DFT results

## Pd$_{4}$AgS (palladium silver sulfide) (C2/c, monoclinic)
r2SCAN meta-GGA results
optical reflectivity R at 450 nm: 51 %
optical reflectivity R at 550 nm: 52 %
optical reflectivity R at 633 nm: 53 %
optical reflectivity R at 650 nm: 53 %

## MgPtZn4 (P6/mmm)
r2SCAN meta-GGA results
optical reflectivity R at 450 nm: 63 %
optical reflectivity R at 550 nm: 66 %
optical reflectivity R at 633 nm: 71 %
optical reflectivity R at 650 nm: 70 %

## TlCuAsSe3 (P21/m)
r2SCAN+rVV10 results
optical reflectivity R at 450 nm: 50 %
optical reflectivity R at 550 nm: 46 %
optical reflectivity R at 633 nm: 43 %
optical reflectivity R at 650 nm: 42 %

## Zr2Sn3 (C2/m)
r2SCAN meta-GGA results
optical reflectivity R at 450 nm: 57 %
optical reflectivity R at 550 nm: 57 %
optical reflectivity R at 633 nm: 57 %
optical reflectivity R at 650 nm: 57 %

## CaFe$_{2}$Al$_{2}$B (calcium iron aluminum boride) (P4/mmm, tetragonal)
r2SCAN meta-GGA results
optical reflectivity R at 450 nm: 40 %
optical reflectivity R at 550 nm: 42 %
optical reflectivity R at 633 nm: 44 %
optical reflectivity R at 650 nm: 44 %

## intermetallic Rh$_{2}$PdCu$_{9}$ (P4/mmm, tetragonal)
r2SCAN meta-GGA results
optical reflectivity R at 450 nm: 56 %
optical reflectivity R at 550 nm: 60 %
optical reflectivity R at 633 nm: 64 %
optical reflectivity R at 650 nm: 64 %

## intermetallic Ca$_{3}$CuZn (C2/m, monoclinic)
r2SCAN meta-GGA results
optical reflectivity R at 450 nm: 55 %
optical reflectivity R at 550 nm: 71 %
optical reflectivity R at 633 nm: 77 %
optical reflectivity R at 650 nm: 78 %

## intermetallic Sc$_{4}$ZrNi$_{5}$ (P4/mmm, tetragonal)
r2SCAN meta-GGA results
optical reflectivity R at 450 nm: 38 %
optical reflectivity R at 550 nm: 38 %
optical reflectivity R at 633 nm: 38 %
optical reflectivity R at 650 nm: 39 %

## intermetallic Sc$_{6}$RhIn$_{5}$ (Cmmm, orthorhombic)
r2SCAN meta-GGA results
optical reflectivity R at 450 nm: 48 %
optical reflectivity R at 550 nm: 49 %
optical reflectivity R at 633 nm: 52 %
optical reflectivity R at 650 nm: 52 %

## intermetallic ScZrNiIr (F-43m, cubic)
r2SCAN meta-GGA results
optical reflectivity R at 450 nm: 36 %
optical reflectivity R at 550 nm: 38 %
optical reflectivity R at 633 nm: 46 %
optical reflectivity R at 650 nm: 49 %

## intermetallic Nb$_{3}$RhIr$_{2}$ (P4/mmm, tetragonal)
r2SCAN meta-GGA results
optical reflectivity R at 450 nm: 61 %
optical reflectivity R at 550 nm: 59 %
optical reflectivity R at 633 nm: 55 %
optical reflectivity R at 650 nm: 54 %

## MnZn2Ga (P4/mmm)
r2SCAN meta-GGA results
optical reflectivity R at 450 nm: 47 %
optical reflectivity R at 550 nm: 56 %
optical reflectivity R at 633 nm: 60 %
optical reflectivity R at 650 nm: 60 %